Computed values

Within HSE06, triclinic AsCdP₃Sn₂Zn (P1) (biaxial ε∥ = +2%, (001) plane) is found to have a computed Eg of 0.97 eV.